The initial uptake of tetraisopropoxohafnium with no inhibitor on amorphous WO3 slab model of tungsten native oxide with 4.1 OH/nm² relative to an amorphous SiO2 slab with 4.1 OH/nm² (precursor partial pressure 10 Pa) was studied in transition-state theory on optB88-vdW//r2SCAN+rVV10 (no better than guessing on published processes) (remark: r2SCAN+rVV10 missed its lab check on sticking probabilities; first steps on ideal surfaces, not a film's selectivity; one patch of a glass that a learned potential made; the slab has a lower form; this approach missed its lab check on selectivity; uptake on oxidised W may be too high), where its lg of the uptake rate on surface-oxidised W relative to that on SiO2, at 150 °C equals 0.0, its lg of the uptake rate on surface-oxidised W relative to that on SiO2, at 250 °C equals 0.0 and its lg of the uptake rate on surface-oxidised W relative to that on SiO2, at 350 °C equals 0.0.